amorphous Al2O3 sandwiched between TaN(001) electrodes with 4.8 additional O atoms/nm², Ta atom (bonded to 5 N at 2.05 to 2.18 Å; 2.2 Å from the defect's centre; in the electrode's outer plane) at an O vacancy (2.0 Å into the amorphous Al2O3 from the electrode's outer plane) in a stack / PBEsol ΔSCF on r2SCAN geometries (remark: atoms' shifts narrowly missed their lab check; one small model of the interface; the stack has a lower, rebuilt form; includes a wider rearrangement of the stack) / ΔE_B(Ta 4f) relative to TaF5 vapor (solid referred to the Fermi level, vapor to the vacuum level) -11.04 eV / Ta 4f binding energy shift with respect to the average peak position within the electrode without the defect 0.24 eV / ΔE_init(Ta 4f) relative to the mean binding energy inside the electrode of the defect-free cell 0.20 eV / Ta 4f BE shift due to core-hole screening, relative to the mean line inside the electrode with the defect absent 0.04 eV